[PBEsol] AuCu3Pd2Pt2 (No. 69) (remark: doubtful): energy of mixing from Pt2AuCu5 and Pt2AuPd5 in the I4/mmm structure = 2.363 meV/atom